Simulation summary

Calculations on S_N-V_Al in 2H-AlN (charge -1, spin 1/2, about C1 symmetry, nucleus: Al with 4 N at 1.87 to 1.90 Å, 1.87 Å from the atom with the most spin) with r2SCAN on HSE06 geometries yield a quadrupole coupling eQVzz/h of ²⁷Al of 3.77 MHz and a net spin on the atom (in its Voronoi cell) of -0.001 electrons. With DD-PBE0 on HSE06 geometries, we obtain for Ga_Al-Hf_Al in theta-Al2O3 in C2/m (charge 0, spin 1/2, on the Al site with 4 O at a mean 1.77 Å and the Al site with 6 O at a mean 1.93 Å, about C1 symmetry, nucleus: Al with 6 O at 1.83 to 2.00 Å, 3.06 Å from the atom with the most spin) (remark: this charge is never the stable one) a quadrupole coupling eQVzz/h of ²⁷Al of -4.06 MHz and a net spin on the atom (in its Voronoi cell) of 0.008 electrons.